formula  system  functional  remark  result
Cl-terminated Si(111) (one Cl per top-layer Si atom)  Al atom (in C4H10AlO; bonded to O and C, and to Cl of the surface) of reacted AlMe2(OiPr) (split into C4H10AlClO (with Cl from the slab, with no bond to the surface) and CH3 (on Si)), areal coverage of 0.87 per square nanometer  r2SCAN+rVV10  other products may be lower  internuclear distance of the aluminum-oxygen bond 1.67 Å; internuclear distance of the aluminum-carbon bond 1.93 Å; interatomic distance of the Al-Cl bond (adsorbate to substrate) 2.11 Å; height relative to the topmost heavy atom of the surface before adsorption 3.0 Å
uncovered (111) face of aluminum  Al atom (bonded to O and 2 C) of intact adsorbed AlMe2(OiPr), areal coverage of 0.91 per square nanometer  r2SCAN+rVV10  -  internuclear distance of the aluminum-oxygen bond 1.85 Å; internuclear distance of the aluminum-carbon bond 1.97 Å; height relative to the topmost heavy atom of the surface before adsorption 2.6 Å